Simulation summary

compound	system	theory	remark	result
clean W(110)	reaction MoCl5 → MoCl4* + Cl* at a full inhibitor layer of (3-aminopropyl)triethoxysilane (bound by APTES → SiC7H18NO2* + C2H5O*; 1.3 per nm²), less one molecule per cell,, 1.48 nm² cell, gas at 10 Pa	transition-state theory on r2SCAN+rVV10	not checked against measurements; with estimated vibrations	log10 of the prefactor of the reaction from the adsorbed state in s⁻¹ (400 °C) 13.2; log10 of the rate constant of the reaction from the adsorbed state in s⁻¹ (400 °C) 12.3
amorphous Al$_2$O$_3$ with 7.2×10¹⁴ OH/cm²	reaction [C6H6N]* + GaCl3 → Cl* + [C6H6N]GaCl2 at a full inhibitor layer of aniline (bound by aniline + OH* → C6H6N* + H2O; 4.5 per nm²), 1.11 nm² cell	rev-vdW-DF2//r2SCAN+rVV10	not checked against measurements; an unconfirmed saddle; one patch of a glass that a learned potential made; the slab has a lower form	transition-state energy (relative to the separated reactants) 1.24 eV; activation barrier (from the adsorbed state) 1.73 eV
amorphous MoO3 with 4.1 OH per nm² (a model of molybdenum's native oxide)	HfCl4 adsorbed on a full inhibitor layer of ethanol (bound by EtOH + OH* → C2H5O* + H2O; 3.4 per nm²), less one molecule per cell,, 1.46 nm² cell	transition-state theory on rev-vdW-DF2//r2SCAN+rVV10	not checked against measurements; one patch of a glass that a learned potential made; with estimated vibrations	Arrhenius activation energy of molecular desorption (250 °C) 1.34 eV; log10 of the rate constant of molecular desorption in s⁻¹ (150 °C) 1.8; log10 of the rate constant of molecular desorption in s⁻¹ (250 °C) 4.9; log10 of the rate constant of molecular desorption in s⁻¹ (350 °C) 6.9
amorphous SiO$_2$ with 4.1×10¹⁴ OH/cm²	reaction O-H* + Cu(dmap)2 → O-Cu(dmap)* + Hdmap (Cu(dmap)2 = bis(1-dimethylamino-2-propoxo)copper), 1.45 nm² cell, gas at 10 Pa	transition-state theory on HSE06-D3(BJ)//r2SCAN+rVV10	not checked against measurements; one patch of a glass that a learned potential made; the slab has a lower form	Arrhenius activation energy of desorption of the gaseous product (250 °C) 0.90 eV; log10 of the rate constant of desorption of the gaseous product in s⁻¹ (250 °C) 10.5
amorphous HfO$_2$ with 6.7×10¹⁴ OH/cm²	reaction [C8H17S]* + Hf(NMe2)4 → NMe2* + [C8H17S]Hf(NMe2)3 (Hf(NMe2)4 = tetrakis(dimethylamido)hafnium) at a full inhibitor layer of 1-octanethiol (bound by OctSH + OH* → C8H17S* + H2O; 4.2 per nm²), 1.19 nm² cell, gas at 10 Pa	transition-state theory on r2SCAN+rVV10	not checked against measurements; a higher saddle may lie on the way; from a constrained structure, not a true saddle; one patch of a glass that a learned potential made; with estimated vibrations	Arrhenius activation energy of the reaction from the adsorbed state (250 °C) 2.76 eV; log10 of the prefactor of the reaction from the adsorbed state in s⁻¹ (250 °C) 7.5; log10 of the rate constant of the reaction from the adsorbed state in s⁻¹ (250 °C) -19.1; log10 of the reverse rate constant in s⁻¹ (250 °C) 12.9; log10 of the reaction probability per collision (250 °C) -32.8
bare TiN(100)	reaction AlHMe2 → C2H6Al* + H* (by C-H scission, on the surface's metal atoms; AlHMe2 = hydridodimethylaluminium) at a full inhibitor layer of butanethiol (bound by BuSH → C4H9S* + ½ H2; 5.6 per nm²), less one molecule per cell,, 1.78 nm² cell, gas at 10 Pa	transition-state theory on optB88-vdW//r2SCAN+rVV10	not checked against measurements; from a constrained structure, not a true saddle; other bonds change too; the inhibitors move aside, over an unknown barrier; the reference layer relaxed to a lower form; with estimated vibrations	log10 of the reverse rate constant in s⁻¹ (250 °C) 11.0
hydroxylated hexagonal La2O3(0001), with 10.0 OH per nm²	reaction HfCl4 → HfCl3* + Cl* at a full inhibitor layer of aniline (bound by aniline + OH* → C6H6N* + H2O; 3.3 per nm²), 1.20 nm² cell	rev-vdW-DF2//r2SCAN+rVV10	not checked against measurements; from a constrained structure, not a true saddle; other bonds change too; the slab has a lower form; the surface has many forms, and lower ones may exist; the top may be a constrained point on the way into the layer	transition-state energy (relative to the separated reactants) 0.19 eV; shift of the transition-state energy by the inhibitor (inhibited less uninhibited surface, each at its best site) 2.92 eV
m-ZrO$_2$($\bar{1}$11) hydroxylated with 4.5 bridging OH nm⁻²	reaction O-H* + Ru(C6H6)(chd) → O-Ru(C6H6)(chd·H)* (Ru(C6H6)(chd) = (benzene)(1,3-cyclohexadiene)ruthenium), 1.33 nm² cell	optB88-vdW//r2SCAN+rVV10	not checked against measurements	reaction energy (from the separated reactants to the adsorbed products) -0.19 eV
clean Co(0001)	reaction MoO2Cl2 → MoOCl2* + O* at a full inhibitor layer of butylphosphonic acid (bound by BuPO3H2 → PC4H10O3* + ½ H2; 5.4 per nm²), 1.47 nm² cell	r2SCAN+rVV10	not checked against measurements; a higher saddle may lie on the way; an unconfirmed saddle; the inhibitors move aside, over an unknown barrier; the top may be a constrained point on the way into the layer	transition-state energy (relative to the separated reactants) 2.28 eV; activation barrier (from the adsorbed state) 2.69 eV; shift of the transition-state energy by the inhibitor (inhibited less uninhibited surface, each at its best site) 4.28 eV
bare Ru(0001) versus amorphous Si2N2O with 1.7 NH2, 3.4 OH and 3.4 NH per nm²	initial uptake of bis(cyclopentadienyl)ruthenium with no inhibitor, precursor at 10 Pa	transition-state theory on optB88-vdW//r2SCAN+rVV10 (no better than guessing on published processes)	r2SCAN+rVV10 missed its lab check on sticking probabilities; first steps on ideal surfaces, not a film's selectivity; one patch of a glass that a learned potential made; the slab has a lower form; this approach missed its lab check on selectivity; uptake on Ru(0001) may be too high	log10 of the uptake rate on Ru(0001) over that on Si2N2O (250 °C) 17.9; log10 of the uptake rate on Ru(0001) over that on Si2N2O (350 °C) 14.9
clean Cu(111)	reaction Si(OH)(OtBu)3 → Si(OtBu)3* + OH* (Si(OH)(OtBu)3 = tris(tert-butoxy)(hydroxy)silane), 1.48 nm² cell	r2SCAN+rVV10	-	Si-O distance at the transition state (a bond that the reaction breaks) 1.89 Å; lower bound on the transition state's imaginary frequency 43 cm-1
amorphous Si$_3$N$_4$ with surface densities of 4.3 NH$_2$ and 4.3 NH per nm²	reaction [C9H21NO3Si]H* + Ru(EtCp)2 → [C9H21NO3Si]Ru(EtCp)* + EtCpH (Ru(EtCp)2 = bis(ethylcyclopentadienyl)ruthenium) at a full inhibitor layer of (3-aminopropyl)triethoxysilane (bound by APTES → SiC9H22NO3* + H*; 1.7 per nm²), less one molecule per cell,, 1.16 nm² cell	r2SCAN+rVV10	one patch of a glass that a learned potential made; the slab has a lower form	reacting H-C distance at the transition state 1.26 Å; reacting Ru-N distance at the transition state 2.12 Å; reacting N-H distance at the transition state 1.48 Å; reacting Ru-C distance at the transition state (shortest of 5) 2.16 Å; reacting Ru-C distance at the transition state (longest of 5) 3.24 Å